First-principles data

We ran DFT-HSE06 on ScAgCuSi (F-43m) (on the lattice of ScAgCuAl) and found that its calculated energy gap is 0.00 eV.

When As4S3O (#1) ((001)-plane biaxial strain: +3%, cell clamped out of plane) is calculated with rVV10, the calculated energy gap is 0.00 eV.

When cinnabar (HgS) (P3221) is calculated with DD-RSH-CAM, the calculated energy gap is 2.07 eV. Experimentally, HgS (P3221) has a band gap of 2.03 eV (α, direct).

We ran DD-PBE0+SOC on BaCaIn2Al2Te8 (P422) (-3% biaxial strain in the (001) plane, other dimensions held) and found that its calculated energy gap is 1.12 eV.

When CaLa2YRu (#123) is calculated with TM, the calculated energy gap is 0.00 eV.

We ran DFT (LDA) on bismuth tellurium bromide (BiTeBr) (#11) and found that its calculated energy gap is 1.08 eV. As measured, BiTeBr (P3m1) has a band gap of 0.47 eV (295 K, indirect, absorption edge).

We ran TASK on BaAg2S2 (#164) and found that its calculated energy gap is 2.18 eV.

When CsAgMgTe2 (#119) (-1.5% axial strain in the [100] direction) is calculated with PBEsol+D3, the calculated energy gap is 1.69 eV.

We ran r²SCAN+SOC on InAl2P2Sb (P3m1) and found that its calculated energy gap is 0.00 eV.

When IrCoNi2Si2 (P4mm) (on the lattice of IrPdNi2Si2) is calculated with DFT-r2SCAN, the calculated energy gap is 0.00 eV.

When Mg2ScWS5O (P1) is calculated with DFT-HSE06, the calculated energy gap is 0.00 eV.

We ran DFT-HSE06 on TaW2 (#63) and found that its calculated energy gap is 0.00 eV.

When SrCa2Zn3 (P4/mmm) is calculated with DFT-HSE06, the calculated energy gap is 0.00 eV.

We ran vdW-DF2 on TiPd7 (I4/mmm) (+2.4% biaxial strain in the (100) plane) and found that its calculated energy gap is 0.00 eV.

We ran LC-ωPBE on zirconium trisulphide (ZrS3) (#11) (uniaxial [100] strain of +2.25%, laterally clamped) and found that its calculated energy gap is 6.86 eV. In the lab, unstrained ZrS3 (monoclinic, P21/m) shows an optical gap of 2.17 eV (single crystal, optical transmission).

When NbRu2 (Immm) is calculated with DFT-r2SCAN, the calculated energy gap is 0.00 eV.

When Sc4As3Se (#65) (fixed Sc4As3S cell) is calculated with DFT-HSE06, the calculated energy gap is 0.00 eV.

We ran DFT-HSE06 on Ca2AgSn (#225) and found that its calculated energy gap is 0.00 eV.

When GaAl3As4 (#8) is calculated with DD-RSH-CAM, the calculated energy gap is 1.91 eV. When Ga0.25Al0.75As (alloy, F-43m) is measured, the band gap is 2.0 eV (300 K, indirect, Schottky barrier photoresponse).

When PtTe3 (#123) is calculated with MS-PBEl, the calculated energy gap is 0.00 eV.

We ran DFT-r2SCAN on Sc2RuAl (#123) (1.5 GPa) and found that its calculated energy gap is 0.00 eV.

When Ti2CuB2 (#127) is calculated with TPSS, the calculated energy gap is 0.00 eV.

When C54 titanium digermanide (#70) (+2% (100) biaxial strain) is calculated with DFT-HSE06, the calculated energy gap is 0.00 eV. Measurements on unstrained TiGe2 (Fddd) find a band gap of 0 eV (metallic, no gap).

When cesium hexafluoroiodate(V) (CsIF6) (#148) ((10-10)-plane biaxial strain: +2%, cell clamped out of plane) is calculated with DFT-HSE06, the calculated energy gap is 5.31 eV.

When Ba2ZrTaO6 (#123) is calculated with PBEsol+U, the calculated energy gap is 0.00 eV.

We ran optPBE-vdW on Cd3Zn4S6Se (#160) and found that its calculated energy gap is 1.03 eV.

When Mn4ZnAl (#65) is calculated with DFT-r2SCAN, the calculated energy gap is 0.00 eV.

When ZnPdAu6 (I4/mmm) is calculated with HSEsol, the calculated energy gap is 0.00 eV.

We ran DFT-r2SCAN on ScPt2In (Fm-3m) and found that its calculated energy gap is 0.00 eV.

We ran DFT (LDA) on In4P3As (#156) (+2.4% axial strain in the [0001] direction) (remark: doubtful: the result may owe much to the strain of another method's geometry) and found that its calculated energy gap is 0.00 eV.

We ran HISS on Sr2HfO3F2 (#129) and found that its calculated energy gap is 6.04 eV.

When Pb2In2STe4 (#160) (fixed Pb2Bi2STe4 cell) is calculated with r²SCAN+rVV10, the calculated energy gap is 0.00 eV.